Calculated properties

Task: estimate the DD-PBE0 result for O vacancy in amorphous In–Zn–O with a cation ratio In:Zn of 2:1 (realization no. 2 of the 168-atom cell, electron chemical potential at the CBM, atomic reference ½O<sub>2</sub>) (remark: a learned potential made the glass; not checked against measurements).
Answer: formation energy of the most favorable site in the +2 charge state 1.63 eV and formation energy of the most favorable site in the 0 charge state 2.47 eV

Q: What does ωB97M-V//ωB97X-D3(BJ) give for the gas-phase dissociative electron attachment e⁻ + NEtMe2 → CH2NMe2⁻ + CH3 (parent molecule: ethyldimethylamine) (remark: not checked against measurements)?
A: The 0 K thermochemical threshold energy is 3.73 eV.

Q: What does LAK on r2SCAN geometries give for an O atom (bonded to 2 In and 1 Ga; to 3 In and 1 Ga without the defect; 3.66 Å from the defect) at interstitial H (charge +1; as a hydroxyl; nearest metals Zn at 2.4 Å, In at 2.7 Å, In at 2.9 Å, In at 2.9 Å and In at 2.9 Å) in amorphous phase of In-Ga-Zn-O with 5:1:3 cation stoichiometry (remark: such values missed their lab check; a learned potential made the glass; includes a lasting rearrangement of the glass)?
A: The ¹⁷O C_Q is 3.66 MHz.

Q: What does ωB97M-V//ωB97X-D3(BJ) give for the process e⁻ + Se(OH)<sub>2</sub> → Se(OH) + OH⁻ (dissociative attachment, gas phase) (remark: not checked against measurements)?
A: The 0 K thermochemical threshold energy is 1.14 eV.

Q: What does r2SCAN on r2SCAN+rVV10 geometries give for an I atom (bonded to Zr; one of 4 alike) of gaseous zirconium tetraiodide (ZrI4) (single molecule in vacuum)?
A: The ground-state partial charge on I from Bader analysis is -0.48 e and the Bader charge of I with the core hole (hole charge included) is 0.15 e.

Task: estimate the r2SCAN result for wurtzite Al0.75Sc0.25N with Zr on 6.25% of the cation sites and compensating vacancies on 2.08% of the cation sites ((0001) film at -3% biaxial strain, one quasi-random Al32Sc12Zr3N48 cell) (remark: the same calculation in HSE06 missed its lab check).
Answer: calculated E<sub>gap</sub> (counting any defect levels) 2.6 eV

Q: What does transition-state theory on r2SCAN+rVV10 give for the etch step CCl4(g) → CCl3 (near the surface, with no covalent bond to it) + Cl (on 1 Al) (CCl4 breaking its C-Cl bond) on bare Al(111) (1.10 nm² cell) (remark: not checked against measurements; the path was followed in a higher electronic state)?
A: The log10 of the rate per vacant site in s⁻¹ for barrier crossing from the gas phase, 1 Torr and 600 °C is 4.0 and the log10(k/s⁻¹) from the adsorbed state at 25 °C is 11.8.

Q: What does r2SCAN+rVV10 give for the reaction O-H* + SiH(NMe2)3 → O-Si(NMe2)3* + H2 (first ligand exchange) on α-cristobalite SiO<sub>2</sub>(101) surface with a single-silanol density of 4.9 nm⁻² (1.63 nm² surface cell) (remark: not checked against measurements)?
A: The adsorption energy prior to reaction, negative for binding is -0.99 eV, the net reaction energy including product desorption, from separated reactants to separated products is -1.91 eV, the reaction energy ΔE, separated reactants → adsorbed products (before desorption) is -1.96 eV and the desorption energy E<sub>des</sub> (gaseous product) is 0.05 eV.

Q: What does PBEsol + Landauer transport give for interstitial C at the asymmetric 64° grain boundary (8 -9 1 12)/(3 2 -5 -18) in hcp Ru (site ranked 89 of 106 from the most stable by a learned potential, 0.8 solute atoms per nm²) (remark: the same calculation in r2SCAN missed its lab check on pure metals' clean boundaries)?
A: The Δγ<sub>GB</sub> (specific resistance change from the clean GB) is 0.061 fΩ m², the area-specific resistance is 0.753 fΩ m², the R̄ (incident from (8 -9 1 12) grain) is 55.5 %, the R̄ (incident from (3 2 -5 -18) grain) is 57.3 % and the Landauer conductance per unit cross-sectional area is 0.7490 ×10¹⁵ S/m².

Task: estimate the scalar-relativistic Hartree-Fock result for the isolated neutral He–Ir diatomic system (lowest-lying state found, measured from the free-atom dissociation limit) (remark: not checked against measurements).
Answer: pair potential V(r) at r = 0.1 Å 9431.2 eV, pair potential V(r) at r = 0.125 Å 6433.7 eV, pair potential V(r) at r = 0.15 Å 4584.0 eV, pair potential V(r) at r = 0.2 Å 2534.5 eV, pair potential V(r) at r = 0.25 Å 1543.2 eV and pair potential V(r) at r = 0.3 Å 1012.5 eV

Q: What does HSE06 (partly with r2SCAN force constants) + T-matrix and Boltzmann transport give for a substitutional nitrogen dopant (N<sub>C</sub>) in cubic diamond (carbon) (+1 charge state, 1 × 10²⁰ defects per cm³, excluding phonon scattering by free carriers) (remark: the same calculation in r2SCAN missed its lab check on dopants that give free carriers)?
A: The phonon heat conductivity at a temperature of 200 K is 4870 W/(m K), the phonon heat conductivity at a temperature of 400 K is 1450 W/(m K) and the phonon heat conductivity at a temperature of 600 K is 938 W/(m K).

Q: What does r2SCAN ΔSCF on r2SCAN+rVV10 geometries give for a Cl atom (bonded to Hf, and to 2 Zr of the surface) of intact adsorbed HfCl4 on pristine monoclinic ZrO<sub>2</sub>(-111) (adsorbate coverage of 0.75 per nm²) (remark: not checked against measurements; partly dissociated, with a bond stretched by over 18%)?
A: The ΔE<sub>B</sub>(Cl 2p3/2) relative to Hf-bonded Cl in HfCl<sub>4</sub> gas is -2.50 eV, the initial-state contribution to the chlorine 2p3/2 chemical shift from chlorine bonded to hafnium in HfCl<sub>4</sub> vapour is -1.02 eV and the screening contribution to the Cl 2p3/2 binding energy shift with respect to Cl bound to Hf in gaseous HfCl<sub>4</sub> is -1.48 eV.

Q: What does DD-r2SCAN give for manganese in an interstitial position (Mn<sub>i</sub>) in zinc-blende SiGe (ordered compound, not a random alloy, M<sub>tot</sub>(q = +1) = 4 μB, M<sub>tot</sub>(q = 0) = 3 μB) (remark: the spin is unsure; such values missed their lab check)?
A: The Franck–Condon shift d<sub>FC</sub> in charge state +1, from the geometry of charge state 0 is 0.10 eV, the dimensionless Huang–Rhys coupling constant S for the defect relaxing in charge state +1 from its charge 0 geometry is 5.7, the effective phonon energy at charge +1, +1/0 configuration coordinate is 17 meV, the Franck–Condon shift d<sub>FC</sub> in charge state 0, from the geometry of charge state +1 is 0.10 eV, the dimensionless Huang–Rhys coupling constant S for the defect relaxing in charge state 0 from its charge +1 geometry is 5.4 and the effective phonon energy at charge 0, +1/0 configuration coordinate is 18 meV.

Task: estimate the r2SCAN result for an O atom (neighbours In at 2.09 Å (which has 4 O), In at 2.16 Å (6 O), In at 2.17 Å (6 O), In at 2.39 Å (6 O)) in a-InGaZnO<sub>4</sub> cooled at a rate of 3 × 10¹² K/s (sample 3, generated by quenching, no defect introduced) (remark: not checked against measurements; a learned potential made the glass).
Answer: initial-state O 1s core-level binding energy shift relative to the O average in the defect-free film -0.18 eV

Q: What does harmonic transition-state theory on r2SCAN+rVV10//rev-vdW-DF2 give for the reaction Al(iPr-amd)I* → AlI* + iPr-amd* on Al/Ni-terminated NiAl(110) (iPr-amd: N,N'-diisopropylacetamidinate) (remark: the same calculation in rev-vdW-DF2 missed its lab check on barriers; the saddle has no imaginary mode on a rigid slab; the barrier may be far too high, as the path may not begin at the reactant's lowest pose; DFT didn't follow the whole path)?
A: The log10 k<sub>b</sub> (s⁻¹ per site, unit coverages) at 300 °C is 8.7.

Q: What does RPBE//rev-vdW-DF2 give for an adlayer of C6H6 on Mo(110) (1.12 nm² cell) (remark: not checked against measurements; a forced packing, past saturation)?
A: The ΔE<sub>ads</sub> per adsorbate (mean, 3.6 nm^-2, negative = exothermic) is 0.28 eV.

Q: What does HSE06 give for an O vacancy near the o-Hf<sub>0.5</sub>Zr<sub>0.5</sub>O<sub>2</sub>(100)/a-SiO<sub>2</sub> interface (d = 3.0 Å from interface 2 into the orthorhombic Hf<sub>0.5</sub>Zr<sub>0.5</sub>O<sub>2</sub> layer, nearest neighbours 2 Hf, 1 Zr) (remark: one site in one model; shallow levels aren't counted)?
A: The stable charge state with the Fermi level at the VBM of orthorhombic Hf<sub>0.5</sub>Zr<sub>0.5</sub>O<sub>2</sub> is 2 e and the q<sub>stable</sub> at E<sub>F</sub> = E<sub>CBM</sub> of orthorhombic Hf<sub>0.5</sub>Zr<sub>0.5</sub>O<sub>2</sub> is 0.00 e.

Task: estimate the HSE06 on r2SCAN geometries result for an In atom (bonded to 6 O at 2.09 to 2.44 Å) in amorphous phase of In-Ga-Zn-O with 5:1:6 cation stoichiometry (sample 2, generated by quenching, no defect introduced) (remark: such values missed their lab check, which had only other elements; a learned potential made the glass; the sign means little, as η is near 1).
Answer: nuclear quadrupole interaction constant C_Q(¹¹⁵In) 233 MHz

Q: What does PBEsol give for tetragonal (P42/nmc) ZrO2 with Ti on 6.25% of the cation sites (clamped to the polar phase's (001) plane at 0% biaxial strain, in its own lowest orientation, one quasi-random Zr30Ti2O64 cell) (remark: the same calculation in r2SCAN+rVV10 missed its lab check)?
A: The energy referenced to the polar Pca21 film is 21.8 meV per formula unit.

Task: estimate the transition-state theory with Eckart tunneling on ωB97M-V//ωB97X-D3(BJ) result for the gas-phase reaction Hf(CH3)2Cp2 + cyclo[NHSiH2NHSiH2] → Hf(NHSiH2NHSiH2CH3)(CH3)Cp2 (second reactant: a molecular model of a silazane ring of two Si; surface modeled: silicon nitride) (remark: not checked against measurements; a structure keeps a stray imaginary mode).
Answer: log10 of the bimolecular rate constant in cm³/(molecule·s) at 100 °C (high-pressure limit) -24.5, log10 of the bimolecular rate constant in cm³/(molecule·s) at 200 °C (high-pressure limit) -23.0, log10 of the bimolecular rate constant in cm³/(molecule·s) at 300 °C (high-pressure limit) -22.0 and log10 of the bimolecular rate constant in cm³/(molecule·s) at 400 °C (high-pressure limit) -21.2

Task: estimate the rev-vdW-DF2 result for PO on the Al-terminated (110) surface of Al<sub>3</sub>Ti.
Answer: minimum adsorbate–surface O–Al distance 1.87 Å, minimum adsorbate–surface O–Ti distance 2.21 Å, minimum adsorbate–surface P–Al distance 2.42 Å, minimum adsorbate–surface P–Ti distance 2.55 Å and O–P bond length in the adsorbate 1.72 Å

Q: What does RPBE//rev-vdW-DF2 give for N-terminated ε-TaN(10-11) with an adsorbed layer of N(CH<sub>3</sub>)<sub>2</sub> (surface cell area 1.12 nm²) (remark: not checked against measurements)?
A: The integral formation energy per adsorbate at 0.9 nm⁻² coverage, vs. CH<sub>4</sub>(g), NH<sub>3</sub>(g) and H<sub>2</sub>(g) is 1.12 eV, the integral formation energy per adsorbate at 1.8 nm⁻² coverage, vs. CH<sub>4</sub>(g), NH<sub>3</sub>(g) and H<sub>2</sub>(g) is 1.14 eV, the integral formation energy per adsorbate at 2.7 nm⁻² coverage, vs. CH<sub>4</sub>(g), NH<sub>3</sub>(g) and H<sub>2</sub>(g) is 1.19 eV, the integral formation energy per adsorbate at 3.6 nm⁻² coverage, vs. CH<sub>4</sub>(g), NH<sub>3</sub>(g) and H<sub>2</sub>(g) is 1.22 eV, the integral formation energy per adsorbate at 4.5 nm⁻² coverage, vs. CH<sub>4</sub>(g), NH<sub>3</sub>(g) and H<sub>2</sub>(g) is 1.61 eV and the integral formation energy per adsorbate at 5.4 nm⁻² coverage, vs. CH<sub>4</sub>(g), NH<sub>3</sub>(g) and H<sub>2</sub>(g) is 2.10 eV.

Task: estimate the PBEsol result for hydrogen at the arsenic position (H<sub>As</sub>) in zinc-blende aluminum arsenide [F-43m] (neutral, H relaxed off-center, resembling a vacancy-interstitial pair).
Answer: on-site force constant of H along the softest direction 1.3 eV/Å², intermediate principal value of the onsite force-constant tensor Φ<sub>ii</sub> of the hydrogen atom 1.5 eV/Å² and on-site force constant of H along the stiffest direction 5.0 eV/Å²

Q: What does PBEsol give for the ledge along [1-10] on the (110)-oriented surface of molybdenum disilicide (C11b structure, unreconstructed, one layer high, from the vicinal (2 2 -1) surface with terraces 15.6 Å wide, second lowest-energy edge termination in PBEsol at midway chemical potentials, whose least coordinated atom is Si with 5 neighbours, stoichiometric, mean over the Mo atoms with 8 neighbours within 3.13 Å)?
A: The z − z<sub>bulk</sub> (z along the outward normal of the vicinal surface) is -0.09 Å, the average bond length change relative to bulk is -1.1 % and the mean energy of the filled d states (E<sub>F</sub> set to zero) is -2.37 eV.